{"formula": "ordered In0.5Al0.5Sb", "sg": "P3m1", "xc": "r²SCAN+D3(BJ)", "bulk modulus K [GPa]": 51}
{"formula": "Ge2Bi2Te5", "sg": "R3m", "case": "-1% biaxial strain in the (0001) plane", "xc": "rev-vdW-DF2", "strain energy [meV atom⁻¹]": 1.525, "avg. in-plane stress (+ = tension) [GPa]": -0.743}
{"formula": "CdZnS2", "sg": "P3m1", "xc": "DFT (PBEsol)", "atomic volume [A^3/atom]": 22}
{"formula": "Mo2SSeTe2", "sg": "P-6m2", "case": "P-6m2 order with 0% unlike pairs", "xc": "r2SCAN meta-GGA", "remark": "doubtful: it includes the strain energy of another functional's geometry", "E_f [eV/atom]": -0.5}